Simulation summary

Ge₃Si₃N₈ (P-6, No. 174) was studied in PBE+D3 (remark: doubtful), where its direction-averaged hole mass m_h (harmonic mean) equals 1.529 m_0.
K₂CuAs (Cmcm, No. 63) (-2.25% biaxial strain in the (001) plane) was studied in DFT (PBE), where its direction-averaged hole mass m_h (harmonic mean) equals 1.590 m_0, its E_strained − E_unstrained equals 3.998 meV per atom and its average in-plane normal stress (+ tensile, − compressive) equals -0.966 GPa.
Within DFT (PBE), ScGa₂AlN₄ (Pm, No. 6) (remark: doubtful) is found to have a direction-averaged hole mass m_h (harmonic mean) of 2.774 m_0.
Within GLLB-SC, Bi₃SbSTe₅ (P1, No. 1) is found to have a direction-averaged hole mass m_h (harmonic mean) of 0.157 m_0.